Simulation summary

Task: estimate the r2SCAN+rVV10 shifted to the HSE06 gap result for NaSr2LaS4 [P2/m].
Answer: theoretical absorption onset energy minus bandgap 0.81 eV, photon energy at which the direct absorption coefficient reaches 10 μm⁻¹ 3.70 eV, direct contribution to the absorption coefficient at 589 nm 0.00 per μm and limiting efficiency of a 0.5-micrometre-thick solar cell based on the direct absorption spectrum 2.5 %

Q: What does r2SCAN+rVV10 shifted to the HSE06 gap give for rhombohedral SrLaPS [R3m, No. 160]?
A: The theoretical absorption onset energy minus bandgap is 0.25 eV, the photon energy at which the direct absorption coefficient reaches 10 μm⁻¹ is 2.08 eV, the direct contribution to the absorption coefficient at 589 nm is 11 per μm and the limiting efficiency of a 0.5-micrometre-thick solar cell based on the direct absorption spectrum is 22.8 %.

Task: estimate the r2SCAN+rVV10 shifted to the HSE06 gap result for tetragonal SmPoCl [P4/nmm, No. 129] (remark: 4f levels left out).
Answer: theoretical absorption onset energy minus bandgap 0.29 eV, photon energy at which the direct absorption coefficient reaches 10 μm⁻¹ 2.40 eV, direct contribution to the absorption coefficient at 589 nm 5.0 per μm and limiting efficiency of a 0.5-micrometre-thick solar cell based on the direct absorption spectrum 20.4 %

Task: estimate the r2SCAN shifted to the HSE06 gap result for rhombohedral SrSiF [R-3m, No. 166].
Answer: theoretical absorption onset energy minus bandgap 0.54 eV, photon energy at which the direct absorption coefficient reaches 10 μm⁻¹ 2.20 eV, direct contribution to the absorption coefficient at 589 nm 4.5 per μm and limiting efficiency of a 0.5-micrometre-thick solar cell based on the direct absorption spectrum 15.1 %

Q: What does r2SCAN+rVV10 shifted to the HSE06 gap give for Ba3AlP3 [Cmce]?
A: The theoretical absorption onset energy minus bandgap is 0.14 eV, the photon energy at which the direct absorption coefficient reaches 10 μm⁻¹ is 2.12 eV, the direct contribution to the absorption coefficient at 589 nm is 9.4 per μm and the limiting efficiency of a 0.5-micrometre-thick solar cell based on the direct absorption spectrum is 27.6 %.

Task: estimate the r2SCAN+rVV10 shifted to the HSE06 gap result for monoclinic Rb3Sm2YTe6 [C2/m, No. 12] (remark: 4f levels left out).
Answer: theoretical absorption onset energy minus bandgap 0.86 eV, photon energy at which the direct absorption coefficient reaches 10 μm⁻¹ 2.88 eV, direct contribution to the absorption coefficient at 589 nm 0.00 per μm and limiting efficiency of a 0.5-micrometre-thick solar cell based on the direct absorption spectrum 4.8 %

Task: estimate the r2SCAN+U shifted to the HSE06 gap result for triclinic Fe10O11 [P-1, No. 2].
Answer: theoretical absorption onset energy minus bandgap 0.02 eV, photon energy at which the direct absorption coefficient reaches 10 μm⁻¹ 1.63 eV, direct contribution to the absorption coefficient at 589 nm 3.9 per μm and limiting efficiency of a 0.5-micrometre-thick solar cell based on the direct absorption spectrum 28.2 %

Q: What does r2SCAN shifted to the HSE06 gap give for MoFe2P12 [Pbcn]?
A: The theoretical absorption onset energy minus bandgap is 0.56 eV, the photon energy at which the direct absorption coefficient reaches 10 μm⁻¹ is 2.00 eV, the direct contribution to the absorption coefficient at 589 nm is 13 per μm and the limiting efficiency of a 0.5-micrometre-thick solar cell based on the direct absorption spectrum is 13.6 %.